Computed values

Crystal	System	Method	Remark	Result
CH3CCH2(ads) → CH3CCH(ads) + H(ads) on the Mo(110) surface	-	optB88-vdW//rev-vdW-DF2	not checked against measurements	ΔE_rxn (species adsorbed separately) -1.18 eV
elementary step CCN* + * → CN* + C* on Ir(111)	-	RPBE//rev-vdW-DF2	not checked against measurements	ΔE_rxn (species adsorbed separately) 0.46 eV
Ru(0001), with a full layer of H in fcc hollows	reaction Ru(EtCp)2 → Ru(EtCp)* + EtCp* (Ru(EtCp)2 = bis(ethylcyclopentadienyl)ruthenium), 1.01 nm² cell	rev-vdW-DF2//r²SCAN+rVV10	not checked against measurements	ΔEr for forming the adsorbed products from the non-interacting reactants 0.06 eV
the reaction TiI4* + SiH3* → TiI3* + SiH3I* on Si/Ti-terminated C54-TiSi2(131) (axes a < b < c)	-	optB88-vdW//rev-vdW-DF2	this method puts whole depositions too far uphill	ΔE_rxn (species adsorbed separately) 0.43 eV
methylated a-SiO2 (SiOCH model) with 2.8 Si-CH3 and 1.4 OH per nm²	reaction OH* + benzotriazole → C6H4N3* + H2O, 1.45 nm² cell	ωB97M-V//r²SCAN+rVV10	not checked against measurements; one patch of a glass that a learned potential made; the slab may have a lower form	ΔEr for forming the adsorbed products from the non-interacting reactants 0.02 eV; reaction energy including product desorption, relative to the separated reactants 0.31 eV; energy required to desorb the gaseous product 0.28 eV
bare Cu(111)	reaction [I]* + HfCl4 → Cl* + [I]HfCl3 at a full inhibitor layer of iodoethane (bound by EtI → C2H5* + I*; 2.7 per nm²), 1.48 nm² cell	optB88-vdW//r²SCAN+rVV10	not checked against measurements	reaction energy including product desorption, relative to the separated reactants 0.97 eV
reaction Ti(CH3CH(CH3)O)N* + H* → TiN* + CH3CH(CH3)OH* on N/Ti-terminated TiN(100)	-	RPBE//rev-vdW-DF2	this method puts whole depositions too far uphill	ΔE_rxn (species adsorbed separately) 1.31 eV
CH3C(CH)OH(ads) → CH3C(C)OH(ads) + H(ads) on the Rh(111) surface	-	optB88-vdW//rev-vdW-DF2	not checked against measurements	ΔE_rxn (species adsorbed separately) -0.47 eV
bare W(110)	reaction SiH2(NEt2)2 → SiH(NEt2)2* + H* (SiH2(NEt2)2 = bis(diethylamino)silane) at a full inhibitor layer of butanethiol (bound by BuSH → C4H9* + S* + ½ H2; 2.7 per nm²), less one molecule per cell,, 1.48 nm² cell	rev-vdW-DF2//r²SCAN+rVV10	not checked against measurements	ΔEr for forming the adsorbed products from the non-interacting reactants -2.81 eV